Simulation summary

1. Rh(111) (clean surface), surface Rh atom (bonded to 9 Rh, and to C of the adsorbate; 0.1 Å above the adsorbate-free surface's top heavy atom; one of 2 alike) beside intact adsorbed CF2, adsorbed at an areal density of 1.01/nm²: r2SCAN ΔSCF on r2SCAN+rVV10 geometries (remark: its lab check passed, but had no case like this) Rh 3d5/2 core-electron binding energy (CEBE) from E$_F$ on a scale anchored to one measured line 307.08 eV, Rh 3d5/2 binding energy shift relative to the substrate peak -0.14 eV, initial-state component of the Rh 3d5/2 binding energy shift with respect to the substrate line -0.38 eV, final-state term of ΔE$_B$(Rh 3d5/2) relative to the substrate peak 0.24 eV